Calculations on ZnCr4B4 (space group No. 71) with DFT (r2SCAN) yield a V/N of 9.1 Å³ per atom. With r2SCAN+rVV10, we obtain for CrSeBr (space group I41md) a V/N of 22.9 Å³ per atom. With DFT (r2SCAN), we obtain for V3S8 (space group P-3m1) a V/N of 18.7 Å³ per atom. With DFT (r2SCAN), we obtain for Y5Pt2 (space group C2/c) a V/N of 27.3 Å³ per atom.